Calculated properties

SSeZn2 [R3m], (11-20) surface, 7.9 Å film; HSE06 hybrid DFT; ionization potential: 6.6 eV
NaBiS2 [R-3m], (11-20) surface, 6.0 Å film; DFT (PBE); ionization potential: 4.5 eV
Mo2Si10W3 [C2/m], (100) surface, 8.3 Å film; DFT (PBEsol); workfunction: 4.5 eV
N6Nb5Ta [P-6]; DFT (PBEsol); ρ: 9.023 g cm⁻³; average distance from each atom to its closest neighbor: 2.072 Å; lattice parameter a: 5.182 Å; c: 5.772 Å; average distance between Ta and its 3 nearest neighbours: 2.147 Å; average distance between Nb and its 3 nearest neighbours: 2.105 Å
aluminum monoxycarbide [Ima2], chlorine on the oxygen site (ClO) (site 2 of 2), 1 in 8; DFT (PBE); calculated gap between the highest occupied and lowest unoccupied levels: 0.000 eV
SiGe3O8 [C2]; r2SCAN meta-GGA; directionally averaged hole effective mass (harmonic mean): 2.711 m_e; formation energy referenced to the P41212 phases of SiO2 and GeO2: 6.107 meV atom⁻¹
1T-PtSSe; MACE-MPA-0 (machine-learned potential) (remark: doubtful: it includes the strain energy of another functional's geometry); enthalpy of formation: -0.3 eV per atom
C3Ge2Si6Sn [Cm], (010) surface, 16.2 Å film; DFT (PBE); near-Fermi-level density of states (DOS, window half-width ≈ 0.2 eV): 0.201 states/eV per atom
In2TeSe [R3m], sheet, 1 layer; PBEsol+D3; calculated minimum direct band gap: 1.088 eV
Ge2HfO8Zr [I-4], silicon on the germanium site (SiGe) (site 2 of 2), 1 in 4; DFT (PBE); lattice parameter a: 4.866 Å; c: 10.63 Å; mean dopant–neighbour distance over the 4 closest atoms: 1.682 Å; lattice volume change on a per-atom basis: -1.547 %
GeLiNaO6Te [R3], vanadium on the germanium site, 1 in 4; r2SCAN meta-GGA; total spin moment m_s of the cell: 0.999 μB; largest local magnetic moment (spin contribution): 0.960 μB
Cd2MgSeTe3Zn [P1]; MACE-MPA-0 (machine-learned potential); V/N: 33 Å³ per atom